Simulation summary

Calculations on a pair of substitutional silicon (replacing ruthenium) and interstitial carbon atoms in hexagonal Ru (P63/mmc, No. 194) (96-site supercell, pair separation 3.37 Å, 3 common host neighbors, C coordinated by 6 Ru) with r2SCAN yield a shortest C-Ru distance of 2.00 Å.